{"formula": "Si dangling bond (backed by two N and one O) near the interface of SiO2 on Si3N4", "case": "z = 0.7 Å into amorphous Si3N4, with z = 0 at interface 2", "xc": "HISS", "remark": "one site in one model; its depth differs with its charge; the same calculation in HSE06 missed its lab check", "+1/0 CTL referenced to the VBM of amorphous Si3N4 [eV]": 2.40}